First-principles data

We ran r²SCAN+rVV10 on CaGa₄O₇(100) with a Hf(0001) overlayer (remark: this method failed a lab check: work of separation) and found that its interface separation energy is 3.26 J m⁻².
We ran r²SCAN+rVV10 on Immm Nb3B4(001) on F-43m GaP(110) (remark: this method failed a lab check: work of separation) and found that its interface separation energy is 3.02 J m⁻².
When Se(10-10)/CuCrO₂(11-20) is calculated with r²SCAN+rVV10 with HSE06 band edges, the valence-band offset (Se minus CuCrO₂) is 0.0601 eV and the conduction-band offset (Se minus CuCrO₂) is -1.63 eV.
When FeGa₄ (space group Im-3m, no. 229) (double counting: fixed, kelvin: 600) is calculated with r²SCAN+DMFT at 600 K with a fixed double counting, the spectral weight on magnetic ions normalised to the total at the poorer edge of the DMFT energy gap, assigned 0 if there is no gap or a broad band sets it is 0.00 %.
When La₃TaO₇(100)/NaInSe₂(01-12) is calculated with r²SCAN+rVV10 with HSE06 band edges, the valence-band offset (La₃TaO₇ minus NaInSe₂) is 0.886 eV and the conduction-band offset (La₃TaO₇ minus NaInSe₂) is 4.03 eV.
When cubic C(100)/monoclinic BiVO₄(010) is calculated with r²SCAN+rVV10 with HSE06 band edges, the valence-band offset (C minus BiVO₄) is 1.79 eV and the conduction-band offset (C minus BiVO₄) is 3.95 eV.
We ran r²SCAN+rVV10 on Al₄CO₄(010) with a ZrSi₂(001) overlayer and found that its minimum interfacial distance is 1.74 Å and its interface dipole (ID) is -0.266 eV.
When Ag in Cu at 800 K is calculated with r2SCAN, the grain-boundary segregation free energy ΔG_seg is -0.351 eV, the lowest site segregation energy ΔE_seg is -0.613 eV and the volume misfit of the solute atom is 6.21 Å3.
We ran r²SCAN+rVV10 on a film of Cu(001) on rock salt-structured TaN(110) and found that its equilibrium interfacial distance d_0 is 2.01 Å.
We ran r²SCAN+rVV10 with HSE06 band edges on RbCaF₃(110)/CuGaSe₂(110) and found that its valence-band offset (RbCaF₃ minus CuGaSe₂) is -5.49 eV and its conduction-band offset (RbCaF₃ minus CuGaSe₂) is 1.87 eV.
We ran r²SCAN+rVV10 with HSE06 band edges on Pm-3m Mg3NF3(100) on Fm-3m CaSe(100) and found that its valence-band offset (Mg₃NF₃ minus CaSe) is -1.30 eV and its conduction-band offset (Mg₃NF₃ minus CaSe) is 1.34 eV.
When MgF₂(100) with a HgCdTe₂(001) [zincblende (100)] overlayer is calculated with r²SCAN+rVV10, the interface separation energy is 0.313 J m⁻², the minimum interfacial distance is 3.00 Å and the interface dipole (ID) is -0.473 eV.
When Fm-3m Pd(111) on P-6m2 InSe(0001) is calculated with r²SCAN+rVV10, the minimum interfacial distance is 2.44 Å and the interface dipole (ID) is 0.644 eV.
We ran r²SCAN+rVV10 on ZrGeTe₄(010) with a Pb(110) overlayer and found that its minimum interfacial distance is 2.99 Å and its interface dipole (ID) is -0.553 eV.
We ran r²SCAN with HSE06 band edges on a-HfO₂ with a Pd₃Ca overlayer (remark: a learned potential made the glass; doubtful) and found that its p-type barrier height is 3.87 eV.
We ran r²SCAN+rVV10 with HSE06 band edges on a Ti₂AlC(0001)/Ca₂Sn(100) Schottky contact (remark: this method failed a lab check: a barrier's change between two metals on one substrate) and found that its n-type barrier height is -0.0537 eV and its p-type barrier height is 0.433 eV.